First-principles data

1. m-HfO₂, Hf vacancy defect neighboring a Si dopant on a Hf site, charge -3, spin 1/2, about C1 symmetry: PBEsol on HSE06 geometries sum of Hf atomic spin populations -0.02 electrons, sum of O atomic spin populations 1.02 electrons, sum of Si atomic spin populations 0.00 electrons